Formula & Symmetry & System & Functional & Remark & Result \\
\hline
RuH$_3$ & R-3c & - & WC & - & net magnetic moment 0.0 μB/atom \\
WMo$_2$Se$_9$ & P-3m1 & - & PBE+U & - & volume 30 Å³/atom \\
LiAgGa2 & P2/m & - & DFT (LDA) & - & calculated band gap 0.0 eV \\
WC2SiO8 & Pm & - & DFT (r2SCAN) & doubtful: a missing or small moment may come from starting with too little spin, or none & density of states within about 0.4 eV of the Fermi level 0.170 states/eV per atom \\
L10 ZnPd & - & - & DFT (PBEsol) & - & elastic constant C13 149.6 GPa; elastic constant C33 192.9 GPa; elastic constant C44 91.00 GPa; Poisson's ratio (Hill average) 0.338; longitudinal speed of sound in a polycrystal 4.893 km/s; transverse speed of sound in a polycrystal 2.418 km/s \\
ordered Mg$_{0.5}$Zn$_{0.5}$O & R-3m & +2% isotropic strain within the (0001) plane & rigid-ion Morse (force field) & - & energy relative to the unstrained cell 8.111 meV/atom; mean in-plane stress, positive in tension 6.774 GPa \\
WSnO4 & Pnna & +1% biaxial strain in the (100) plane & DFT (PBEsol) & - & energy relative to the unstrained cell 1.209 meV/atom; mean in-plane stress, positive in tension 1.730 GPa \\
Al$_4$CoRhFe$_2$ & P4/mmm & - & RPBE & doubtful: it includes the strain energy of another functional's geometry & formation energy -0.5 eV/atom \\